formula & symmetry & system & method & remark & work function [eV] & expt. \\
\hline
hexagonal Al3 Ir1 & P63/mmc & (11-20) surface plane, Na3As-type, 17.1 Å thick, relaxed p(1×1) cell, d(cut) = 2.13 Å, Ir-Al mixed outer layer on both sides & r²SCAN & - & 4.58 & - \\
cubic cobalt & Fm-3m & (331) surface plane, vicinal to (111), no surface reconstruction & PBEsol & not checked against measurements & 4.62 & Co (fcc, Fm-3m): work function = 5 eV \\